TaHf3TeSe7, nanosheet | DFT (PBE) | calculated band gap 0.00 eV
ordered Sn0.5Ge0.5O2 (Cmmm, no. 65) | r2SCAN meta-GGA | calculated band gap 1.23 eV
MgZnSSe (Cm) | DFT (PBE) | calculated band gap 1.64 eV
ordered Hg0.5Cd0.5 (R-3m, no. 166) | DFT (PBE) | calculated band gap 0.00 eV